Simulation summary

* tetragonal Al2ZnV (I-4m2, tetragonal): PBEsol lowest Γ-point phonon frequency excluding acoustic modes (imaginary reported as negative) 177.1 cm-1
* trigonal ZnPtTi (P-3m1, trigonal): MACE-MPA-0 (machine-learned potential) lowest Γ-point phonon frequency excluding acoustic modes (imaginary reported as negative) 60.36 cm-1
* ZrPd (P4/nmm): EAM (force field) (remark: doubtful: it relaxed to a cell whose proportions differ from the given one's by over 8%) lowest Γ-point phonon frequency excluding acoustic modes (imaginary reported as negative) 120.5 cm-1
* tetragonal PdTa2 (P4/nmm, tetragonal), +1.5% shear strain between [001] and [100]: EAM (force field) lowest Γ-point phonon frequency excluding acoustic modes (imaginary reported as negative) 71.78 cm-1
* tetragonal AlRu3Mo4 (P4/mmm, tetragonal): PBEsol lowest Γ-point phonon frequency excluding acoustic modes (imaginary reported as negative) 75.68 cm-1, ρab (phonon-limited, 300 K) 19.46 μΩ-cm, ρph(300 K) along c 78.96 μΩ-cm, λep 1.054, electron mean free path at room temperature 3.502 nm
* rhombohedral CdK2Rb2P2 (R-3m, rhombohedral): PET-OMat-S (machine-learned potential) lowest Γ-point phonon frequency excluding acoustic modes (imaginary reported as negative) 44.86 cm-1, orientation-averaged phonon thermal conductivity at room temperature 0.606 W m-1 K-1, lattice thermal conductivity perpendicular to the c axis at room temperature 0.591 W m-1 K-1, lattice contribution to the c-axis thermal conductivity at room temperature 0.635 W m-1 K-1, average lattice thermal conductivity of the isotopically pure crystal at room temperature 0.607 W m-1 K-1
* tetragonal Cs4OCl2 (I4/mmm, tetragonal): N12 lowest Γ-point phonon frequency excluding acoustic modes (imaginary reported as negative) -61.56 cm-1
* tetragonal Zr2N2O (I4/mmm, tetragonal): LDA lowest Γ-point phonon frequency excluding acoustic modes (imaginary reported as negative) 160.8 cm-1
* Mg3Ti4Al (P4/mmm): PBEsol lowest Γ-point phonon frequency excluding acoustic modes (imaginary reported as negative) 112.2 cm-1
* rhombohedral Cd4MgS3Te2 (R3m, rhombohedral): PBEsol lowest Γ-point phonon frequency excluding acoustic modes (imaginary reported as negative) 20.58 cm-1
* rhombohedral SnCdS2 (R-3m, rhombohedral), on the lattice of PbSnS2: r2SCAN lowest Γ-point phonon frequency excluding acoustic modes (imaginary reported as negative) -97.82 cm-1
* Mg3Zn2Te5 (I-4m2): r2SCAN lowest Γ-point phonon frequency excluding acoustic modes (imaginary reported as negative) 35.32 cm-1
* BaLuO6Br (P312), on the lattice of BaLuO6I: PBEsol lowest Γ-point phonon frequency excluding acoustic modes (imaginary reported as negative) 71.93 cm-1
* tetragonal LuSbO4 (I41/a, tetragonal): PET-OMat-S+D3(BJ) (machine-learned potential) lowest Γ-point phonon frequency excluding acoustic modes (imaginary reported as negative) 23.76 cm-1
* Zr5Mo (C2/m): HSE06 lowest Γ-point phonon frequency excluding acoustic modes (imaginary reported as negative) -59.45 cm-1
* monoclinic CoCa3C4 (C2/m, monoclinic): r2SCAN lowest Γ-point phonon frequency excluding acoustic modes (imaginary reported as negative) 83.33 cm-1
* Sr3CdS4 (Pm-3m): rev-vdW-DF2 lowest Γ-point phonon frequency excluding acoustic modes (imaginary reported as negative) -65.82 cm-1
* tetragonal Al2CuLiSe4 (I-4, tetragonal): r2SCAN lowest Γ-point phonon frequency excluding acoustic modes (imaginary reported as negative) 70.77 cm-1, orientationally averaged electronic relative permittivity εr,∞ 5.697, directionally averaged long-wavelength refractive index 2.387, ne − no -0.015
* rhombohedral SiGe3 (R3m, rhombohedral), +3% biaxial strain in the (0001) plane: GFN1-xTB (tight binding) lowest Γ-point phonon frequency excluding acoustic modes (imaginary reported as negative) 48.21 cm-1
* rhombohedral AlRuBiLaO6 (R3, rhombohedral), at 6 GPa: PBEsol lowest Γ-point phonon frequency excluding acoustic modes (imaginary reported as negative) 114.7 cm-1
* tetragonal TiMgN2 (I41/amd, tetragonal), on the lattice of MgTaN2: HSE06 lowest Γ-point phonon frequency excluding acoustic modes (imaginary reported as negative) -231.3 cm-1
* monoclinic In2Al2PAsSb2 (Cm, monoclinic), -1.5% uniaxial strain along [100]: PBEsol lowest Γ-point phonon frequency excluding acoustic modes (imaginary reported as negative) 33.01 cm-1
* cubic AlAgLaSr (F-43m, cubic): MACE-MPA-0 (machine-learned potential) lowest Γ-point phonon frequency excluding acoustic modes (imaginary reported as negative) 57.68 cm-1
* monoclinic Al2Sr3As4 (C2/c, monoclinic), at 1 GPa: r2SCAN lowest Γ-point phonon frequency excluding acoustic modes (imaginary reported as negative) 58.65 cm-1, orientationally averaged electronic relative permittivity εr,∞ 8.014, directionally averaged long-wavelength refractive index 2.831
* AgAlS2 (P63/mmc): r2SCAN lowest Γ-point phonon frequency excluding acoustic modes (imaginary reported as negative) 17.29 cm-1, orientationally averaged electronic relative permittivity εr,∞ 6.352, directionally averaged long-wavelength refractive index 2.520, ne − no 0.248 [experiment: AgAlS2 (chalcopyrite, I-42d): refractive index 2.3]
* RbLiAg2Te2 (P-3m1): MACE-MPA-0 (machine-learned potential) lowest Γ-point phonon frequency excluding acoustic modes (imaginary reported as negative) 21.86 cm-1
* monoclinic Al2Ge2O7 (C2/m, monoclinic): PBEsol lowest Γ-point phonon frequency excluding acoustic modes (imaginary reported as negative) -96.00 cm-1, orientationally averaged electronic relative permittivity εr,∞ 3.441, directionally averaged long-wavelength refractive index 1.855
* trigonal aluminum antimonate (P3121, trigonal), on the lattice of AlAsO4: r2SCAN lowest Γ-point phonon frequency excluding acoustic modes (imaginary reported as negative) 13.88 cm-1, orientationally averaged electronic relative permittivity εr,∞ 3.021, directionally averaged long-wavelength refractive index 1.738, ne − no 0.010
* In5P2As2Sb (R3m): PET-MAD-S 1.6 (machine-learned potential) lowest Γ-point phonon frequency excluding acoustic modes (imaginary reported as negative) 30.47 cm-1, orientation-averaged phonon thermal conductivity at room temperature 12.70 W m-1 K-1, lattice thermal conductivity perpendicular to the c axis at room temperature 14.11 W m-1 K-1, lattice contribution to the c-axis thermal conductivity at room temperature 9.892 W m-1 K-1, average lattice thermal conductivity of the isotopically pure crystal at room temperature 12.73 W m-1 K-1
* orthorhombic Y2La2O4TeSe (Amm2, orthorhombic), +1% biaxial strain in the (001) plane: r2SCAN lowest Γ-point phonon frequency excluding acoustic modes (imaginary reported as negative) 52.04 cm-1, orientationally averaged electronic relative permittivity εr,∞ 5.908, directionally averaged long-wavelength refractive index 2.431
* tetragonal GaCu2Mg (P4/mmm, tetragonal), +3.6% shear strain between [100] and [001]: PBEsol lowest Γ-point phonon frequency excluding acoustic modes (imaginary reported as negative) 83.45 cm-1
* monoclinic Al2S2Se (Cc, monoclinic), on the lattice of Ga2S2Se: r2SCAN lowest Γ-point phonon frequency excluding acoustic modes (imaginary reported as negative) 76.54 cm-1, orientationally averaged electronic relative permittivity εr,∞ 4.696, directionally averaged long-wavelength refractive index 2.167